Computed values

Q: What does PBEsol on HSE06 geometries give for substitutional Ir on the Ga site in InGaZnO4 (indium gallium zinc oxide) in P2/m, no. 10 (Ga and Zn ordered in rows, charge +3, spin 1/2, about Cs symmetry, nucleus: O with 1 Ir at 1.92 Å and 3 In at 2.30 to 2.33 Å, 1.92 Å from the atom with the most spin)?
A: The a_iso(¹⁷O) is -3.89 MHz, the electron–nuclear dipolar coupling constant T for ¹⁷O (A∥ = A_iso + 2T) is -15.0 MHz, the nuclear quadrupole coupling constant of ¹⁷O is -4.90 MHz and the ∫(ρ↑ − ρ↓) dV over the atom's Voronoi cell is 0.095 electrons.

Task: estimate the B3LYP-D4/C-PCM result for the first transition state in the aqueous cleavage of the Si-B bond of SiH2(OH)-BH3⁻ (a cluster model of boron-doped silicon) by HF2⁻ (3 further explicit waters, etchant at 1 mol/L, direct path with no adduct; at this point: H transfer) (remark: continuum solvation is poor at so high a charge).
Answer: distance between the central Si and the leaving B 2.004 Å and imaginary frequency (absolute value) 284 cm-1